Relaxed structures from a DFT study of CO adsorbed on fluorinated bixbyite Y2O3(111), with 9.3 F per nm²

They can include metastable forms and reference structures, such as a clean host or a free molecule. Learned potentials proposed many of the starting structures, and made any amorphous part.

A slab (CF18O64Y48), relaxed in r2SCAN+rVV10 with the first 40 atoms held:
131
Lattice="14.9658 0 0 -7.4829 12.9608 0 0 0 25" pbc="T T F"
O -0.028 6.558 5
O -1.793 9.699 5
O 1.81 9.658 5.001
O 3.585 6.307 5.317
O -3.818 6.697 5.316
O 0.222 12.912 5.317
O 9.199 3.11 5.449
O 7.665 6.412 5.45
O 10.955 0.029 5.457
O 5.573 3.434 5.451
O 2.027 3.454 5.459
O 9.457 9.473 5.458
Y 7.277 2.026 5.811
Y 9.565 5.29 5.811
Y 5.596 5.64 5.811
Y -0.003 8.639 5.75
Y -1.866 5.791 5.893
Y 3.393 8.45 5.894
Y -1.538 11.675 5.894
Y 11.103 2.109 6.04
Y 3.754 2.286 6.041
Y 1.62 5.535 6.039
Y 7.582 8.562 6.041
Y -3.504 8.785 6.039
Y 1.873 11.597 6.039
Y 0.318 2.337 6.259
Y -5.621 11.512 6.259
Y 5.294 12.068 6.259
O 1.976 0.774 6.368
O 13.301 1.325 6.368
O 7.161 10.857 6.368
O 5.379 0.816 6.641
O 11.563 4.25 6.64
O 5.496 7.889 6.642
O -0.355 4.382 6.806
O 3.86 10.463 6.805
O -3.515 11.072 6.805
O -1.696 7.598 7.076
O 1.743 7.694 7.076
O -0.058 10.624 7.076
O 7.549 2.286 7.984
O 5.684 5.309 7.972
O 9.228 5.399 7.983
O 11.055 1.891 8.204
O 3.577 2.445 8.212
O 7.796 8.62 8.215
O 1.982 5.156 8.345
O 2.048 12.114 8.341
O 0.32 2.216 8.426
O -4.04 8.643 8.352
O -5.744 11.554 8.421
O 5.406 12.133 8.424
Y 2.065 0.862 8.845
Y 11.04 4.176 8.83
Y 5.822 7.45 8.822
Y 5.587 1.32 8.903
Y 13.178 1.357 8.86
Y 7.201 10.743 8.864
Y 0.006 4.378 9.003
Y -3.715 10.754 9
Y 3.692 10.785 8.994
Y 9.124 1.186 9.115
Y 3.941 4.467 9.121
Y 9.361 7.298 9.141
Y 7.486 4.312 9.156
Y 1.855 7.304 9.195
Y -2.105 7.698 9.194
Y 0.235 10.918 9.191
O -3.506 12.89 9.61
F -0.004 0.006 9.705
O 7.253 0.038 9.749
O -1.97 3.471 9.685
O -0.193 6.564 9.681
O 1.92 9.537 9.707
O 5.456 9.508 9.67
O -1.732 9.843 9.693
O 11.285 6.217 9.845
O 3.914 6.673 9.821
O 5.682 3.288 9.901
O 9.345 3.312 9.96
O 7.423 6.411 9.968
O 12.913 1.001 11.144
O 1.933 1.208 11.129
O 7.583 10.691 11.185
O 0.189 4.285 11.283
O -3.933 10.684 11.325
O 3.768 11.017 11.297
O 9.445 0.94 11.366
O 3.56 4.274 11.36
O 9.386 7.717 11.397
O 1.821 7.464 11.511
O -1.95 7.648 11.502
O 0.1 10.84 11.505
O 5.567 1.141 11.577
F 5.653 7.564 11.615
O 7.476 4.274 11.706
F 11.201 4.259 11.708
Y 3.732 0.014 11.809
Y 5.619 9.824 11.828
Y 0.007 0.131 11.919
Y -1.714 3.15 11.902
Y -0.071 6.47 11.931
Y -1.847 9.787 11.939
Y 7.409 0.019 11.974
Y 5.513 3.247 12.045
Y 3.644 6.408 12.013
Y -3.736 6.554 12.029
Y 1.91 9.697 11.953
Y 9.292 3.126 12.099
Y 7.553 6.425 12.097
Y 11.231 0.01 12.26
Y 1.76 3.144 12.314
Y 9.308 9.761 12.281
O -0.081 2.052 12.903
F -1.833 5.318 12.938
F 3.814 8.729 12.914
F -0.009 8.657 13.031
F -1.996 11.827 12.988
F 5.756 11.872 13.02
F -5.693 12.052 13.007
F 11.265 2.131 13.146
F 5.483 5.464 13.081
F 9.428 5.519 13.113
F 7.389 8.666 13.117
F 7.654 1.982 13.193
F 3.623 2.127 13.186
F 1.853 5.342 13.217
F -3.774 8.639 13.221
F 2.028 11.804 13.235
C -5.607 9.914 15.024
O -5.516 9.946 16.141

A slab (CF18O64Y48), relaxed in r2SCAN+rVV10 with the first 40 atoms held:
131
Lattice="14.9658 0 0 -7.4829 12.9608 0 0 0 25" pbc="T T F"
O -0.028 6.558 5
O -1.793 9.699 5
O 1.81 9.658 5.001
O 3.585 6.307 5.317
O -3.818 6.697 5.316
O 0.222 12.912 5.317
O 9.199 3.11 5.449
O 7.665 6.412 5.45
O 10.955 0.029 5.457
O 5.573 3.434 5.451
O 2.027 3.454 5.459
O 9.457 9.473 5.458
Y 7.277 2.026 5.811
Y 9.565 5.29 5.811
Y 5.596 5.64 5.811
Y -0.003 8.639 5.75
Y -1.866 5.791 5.893
Y 3.393 8.45 5.894
Y -1.538 11.675 5.894
Y 11.103 2.109 6.04
Y 3.754 2.286 6.041
Y 1.62 5.535 6.039
Y 7.582 8.562 6.041
Y -3.504 8.785 6.039
Y 1.873 11.597 6.039
Y 0.318 2.337 6.259
Y -5.621 11.512 6.259
Y 5.294 12.068 6.259
O 1.976 0.774 6.368
O 13.301 1.325 6.368
O 7.161 10.857 6.368
O 5.379 0.816 6.641
O 11.563 4.25 6.64
O 5.496 7.889 6.642
O -0.355 4.382 6.806
O 3.86 10.463 6.805
O -3.515 11.072 6.805
O -1.696 7.598 7.076
O 1.743 7.694 7.076
O -0.058 10.624 7.076
O 7.55 2.283 7.984
O 5.681 5.308 7.971
O 9.226 5.394 7.981
O 11.057 1.89 8.205
O 3.577 2.444 8.213
O 7.794 8.619 8.212
O 1.982 5.157 8.347
O -4.042 8.645 8.349
O 2.049 12.114 8.341
O 0.322 2.216 8.428
O -5.744 11.555 8.419
O 5.406 12.133 8.424
Y 2.066 0.861 8.847
Y 11.04 4.176 8.833
Y 5.819 7.449 8.819
Y 5.59 1.318 8.903
Y 13.178 1.354 8.864
Y 7.2 10.741 8.858
Y 0.006 4.378 9.003
Y -3.712 10.755 8.995
Y 3.692 10.79 8.999
Y 9.127 1.186 9.12
Y 3.94 4.465 9.123
Y 9.36 7.296 9.131
Y 7.484 4.311 9.154
Y 1.856 7.303 9.197
Y -2.106 7.699 9.193
Y 0.236 10.919 9.189
O -3.503 12.892 9.612
F -0.003 0.007 9.708
O -1.968 3.467 9.685
O -0.195 6.565 9.684
O 1.922 9.537 9.707
O 5.451 9.506 9.67
O -1.733 9.842 9.687
O 7.258 0.04 9.753
O 11.286 6.222 9.837
O 3.918 6.673 9.828
O 5.68 3.285 9.902
O 9.342 3.311 9.956
O 7.418 6.411 9.966
O 1.936 1.196 11.14
O 12.915 0.995 11.156
O 7.591 10.677 11.157
O 0.19 4.284 11.285
O -3.927 10.684 11.312
O 3.768 11.021 11.315
O 9.453 0.944 11.375
O 3.558 4.272 11.362
O 9.382 7.711 11.379
O 1.82 7.46 11.511
O -1.959 7.654 11.51
O 0.091 10.833 11.492
O 5.573 1.138 11.585
F 5.661 7.568 11.64
O 7.474 4.275 11.704
F 11.198 4.275 11.674
Y 3.739 0.01 11.813
Y 5.625 9.823 11.825
Y 0.014 0.125 11.922
Y -1.717 3.149 11.902
Y -0.074 6.469 11.932
Y -1.848 9.792 11.935
Y 7.421 0.013 11.98
Y 5.513 3.244 12.047
Y 3.643 6.406 12.018
Y -3.743 6.558 12.024
Y 1.905 9.695 11.95
Y 9.295 3.132 12.094
Y 7.555 6.422 12.095
Y 9.31 9.755 12.247
Y 11.236 0.014 12.289
Y 1.76 3.142 12.317
O -0.081 2.048 12.905
F -1.839 5.315 12.935
F 3.81 8.731 12.917
F -0.008 8.656 13.03
F -1.992 11.824 12.989
F 5.806 11.843 13.008
F -5.703 11.993 13.02
F 11.276 2.189 13.124
F 5.481 5.458 13.082
F 9.43 5.513 13.106
F 7.431 8.693 13.13
F 7.666 1.983 13.199
F 3.624 2.127 13.188
F 1.853 5.34 13.22
F -3.835 8.656 13.226
F 1.955 11.798 13.215
C 3.923 12.888 15.033
O 3.927 12.83 16.154

A slab (CF18O64Y48), relaxed in r2SCAN+rVV10 with the first 40 atoms held:
131
Lattice="14.9658 0 0 -7.4829 12.9608 0 0 0 25" pbc="T T F"
O -0.028 6.558 5
O -1.793 9.699 5
O 1.81 9.658 5.001
O 3.585 6.307 5.317
O -3.818 6.697 5.316
O 0.222 12.912 5.317
O 9.199 3.11 5.449
O 7.665 6.412 5.45
O 10.955 0.029 5.457
O 5.573 3.434 5.451
O 2.027 3.454 5.459
O 9.457 9.473 5.458
Y 7.277 2.026 5.811
Y 9.565 5.29 5.811
Y 5.596 5.64 5.811
Y -0.003 8.639 5.75
Y -1.866 5.791 5.893
Y 3.393 8.45 5.894
Y -1.538 11.675 5.894
Y 11.103 2.109 6.04
Y 3.754 2.286 6.041
Y 1.62 5.535 6.039
Y 7.582 8.562 6.041
Y -3.504 8.785 6.039
Y 1.873 11.597 6.039
Y 0.318 2.337 6.259
Y -5.621 11.512 6.259
Y 5.294 12.068 6.259
O 1.976 0.774 6.368
O 13.301 1.325 6.368
O 7.161 10.857 6.368
O 5.379 0.816 6.641
O 11.563 4.25 6.64
O 5.496 7.889 6.642
O -0.355 4.382 6.806
O 3.86 10.463 6.805
O -3.515 11.072 6.805
O -1.696 7.598 7.076
O 1.743 7.694 7.076
O -0.058 10.624 7.076
O 7.549 2.286 7.984
O 5.684 5.309 7.972
O 9.228 5.399 7.983
O 11.055 1.891 8.204
O 3.577 2.445 8.212
O 7.796 8.62 8.215
O 1.982 5.156 8.345
O 2.048 12.114 8.341
O 0.32 2.216 8.426
O -4.04 8.643 8.352
O -5.744 11.554 8.421
O 5.406 12.133 8.424
Y 2.065 0.862 8.845
Y 11.04 4.176 8.83
Y 5.822 7.45 8.822
Y 5.587 1.32 8.903
Y 13.178 1.357 8.86
Y 7.201 10.743 8.864
Y 0.006 4.378 9.003
Y -3.715 10.754 9
Y 3.692 10.785 8.994
Y 9.124 1.186 9.115
Y 3.941 4.467 9.121
Y 9.362 7.298 9.141
Y 7.487 4.312 9.156
Y 1.856 7.304 9.195
Y -2.105 7.697 9.194
Y 0.235 10.918 9.191
O -3.506 12.89 9.61
F -0.004 0.006 9.705
O 7.253 0.038 9.749
O -1.97 3.471 9.685
O -0.193 6.564 9.681
O 1.92 9.537 9.707
O 5.456 9.508 9.671
O -1.732 9.843 9.692
O 11.285 6.217 9.845
O 3.915 6.673 9.821
O 5.682 3.288 9.902
O 9.345 3.312 9.96
O 7.423 6.411 9.968
O 12.913 1.001 11.144
O 1.933 1.209 11.128
O 7.584 10.691 11.185
O 0.189 4.285 11.284
O -3.933 10.684 11.324
O 3.768 11.017 11.297
O 9.445 0.94 11.366
O 3.56 4.274 11.361
O 9.386 7.717 11.397
O 1.822 7.464 11.511
O -1.95 7.648 11.502
O 0.1 10.84 11.505
O 5.567 1.141 11.577
F 5.653 7.564 11.617
O 7.476 4.274 11.707
F 11.201 4.259 11.708
Y 3.731 0.015 11.809
Y 5.619 9.824 11.828
Y 0.008 0.131 11.919
Y -1.714 3.15 11.902
Y -0.07 6.47 11.931
Y -1.847 9.787 11.939
Y 7.409 0.019 11.974
Y 5.513 3.246 12.046
Y 3.644 6.408 12.013
Y -3.735 6.554 12.029
Y 1.91 9.698 11.954
Y 9.292 3.126 12.099
Y 7.553 6.425 12.097
Y 11.231 0.01 12.26
Y 1.76 3.144 12.314
Y 9.307 9.761 12.28
O -0.081 2.052 12.903
F -1.832 5.318 12.938
F 3.814 8.729 12.915
F -0.009 8.657 13.031
F -1.997 11.827 12.989
F 5.756 11.872 13.02
F -5.693 12.053 13.007
F 11.265 2.131 13.146
F 5.483 5.464 13.081
F 9.428 5.52 13.113
F 7.391 8.668 13.117
F 7.654 1.982 13.194
F 3.623 2.127 13.186
F 1.853 5.342 13.217
F -3.772 8.639 13.22
F 2.028 11.804 13.235
C -5.583 9.926 15.021
O -5.469 9.971 16.136

A slab (CF18O64Y48), relaxed in r2SCAN+rVV10 with the first 40 atoms held:
131
Lattice="14.9658 0 0 -7.4829 12.9608 0 0 0 25" pbc="T T F"
O -0.028 6.558 5
O -1.793 9.699 5
O 1.81 9.658 5.001
O 3.585 6.307 5.317
O -3.818 6.697 5.316
O 0.222 12.912 5.317
O 9.199 3.11 5.449
O 7.665 6.412 5.45
O 10.955 0.029 5.457
O 5.573 3.434 5.451
O 2.027 3.454 5.459
O 9.457 9.473 5.458
Y 7.277 2.026 5.811
Y 9.565 5.29 5.811
Y 5.596 5.64 5.811
Y -0.003 8.639 5.75
Y -1.866 5.791 5.893
Y 3.393 8.45 5.894
Y -1.538 11.675 5.894
Y 11.103 2.109 6.04
Y 3.754 2.286 6.041
Y 1.62 5.535 6.039
Y 7.582 8.562 6.041
Y -3.504 8.785 6.039
Y 1.873 11.597 6.039
Y 0.318 2.337 6.259
Y -5.621 11.512 6.259
Y 5.294 12.068 6.259
O 1.976 0.774 6.368
O 13.301 1.325 6.368
O 7.161 10.857 6.368
O 5.379 0.816 6.641
O 11.563 4.25 6.64
O 5.496 7.889 6.642
O -0.355 4.382 6.806
O 3.86 10.463 6.805
O -3.515 11.072 6.805
O -1.696 7.598 7.076
O 1.743 7.694 7.076
O -0.058 10.624 7.076
O 7.549 2.284 7.984
O 5.681 5.308 7.972
O 9.226 5.394 7.982
O 11.057 1.891 8.205
O 3.577 2.444 8.213
O 7.794 8.619 8.213
O 1.982 5.157 8.347
O -4.042 8.645 8.35
O 2.048 12.114 8.341
O 0.322 2.216 8.428
O -5.743 11.555 8.42
O 5.407 12.133 8.424
Y 2.065 0.861 8.848
Y 11.04 4.176 8.832
Y 5.82 7.449 8.82
Y 5.589 1.318 8.903
Y 13.178 1.354 8.864
Y 7.2 10.741 8.859
Y 0.005 4.378 9.004
Y -3.712 10.756 8.996
Y 3.692 10.79 8.998
Y 9.127 1.185 9.118
Y 3.94 4.466 9.123
Y 9.36 7.296 9.132
Y 7.484 4.311 9.155
Y 1.856 7.304 9.197
Y -2.106 7.699 9.194
Y 0.236 10.919 9.189
O -3.503 12.892 9.613
F -0.004 0.007 9.709
O -1.968 3.468 9.686
O -0.195 6.565 9.685
O 1.922 9.538 9.708
O 5.451 9.507 9.67
O -1.732 9.842 9.688
O 7.258 0.039 9.753
O 11.286 6.221 9.838
O 3.917 6.673 9.828
O 5.68 3.285 9.902
O 9.342 3.311 9.957
O 7.418 6.41 9.967
O 1.935 1.195 11.141
O 12.912 0.995 11.154
O 7.589 10.679 11.16
O 0.189 4.284 11.285
O -3.928 10.684 11.313
O 3.768 11.023 11.31
O 9.456 0.942 11.371
O 3.557 4.272 11.362
O 9.382 7.712 11.379
O 1.82 7.461 11.512
O -1.959 7.654 11.511
O 0.093 10.834 11.495
O 5.573 1.138 11.585
F 5.662 7.569 11.639
O 7.475 4.274 11.705
F 11.199 4.272 11.681
Y 3.739 0.01 11.814
Y 5.623 9.825 11.826
Y 0.011 0.124 11.923
Y -1.718 3.148 11.902
Y -0.074 6.469 11.933
Y -1.847 9.792 11.936
Y 7.421 0.013 11.979
Y 5.513 3.244 12.047
Y 3.643 6.407 12.017
Y -3.742 6.558 12.026
Y 1.906 9.697 11.952
Y 9.296 3.131 12.095
Y 7.555 6.422 12.096
Y 9.31 9.755 12.248
Y 11.233 0.012 12.288
Y 1.759 3.142 12.317
O -0.082 2.048 12.906
F -1.838 5.315 12.935
F 3.81 8.732 12.915
F -0.008 8.658 13.03
F -1.992 11.824 12.989
F 5.79 11.851 13.007
F -5.705 11.993 13.021
F 11.273 2.174 13.126
F 5.482 5.459 13.082
F 9.43 5.514 13.107
F 7.431 8.693 13.13
F 7.668 1.981 13.197
F 3.624 2.127 13.187
F 1.852 5.34 13.22
F -3.835 8.657 13.226
F 1.974 11.805 13.213
O 4.012 12.946 14.986
C 11.609 0.011 16.107
